First-principles data

* CeAuCd (space group P-62m): DFT-r2SCAN (remark: One compound that might be among its lowest competing phases, Ce6Au11Cd7 (from our own calculations, space group Cm, with 24 atoms in its primitive cell), went uncalculated, so the energy above the hull may be too low) energy above hull 0.0 meV/atom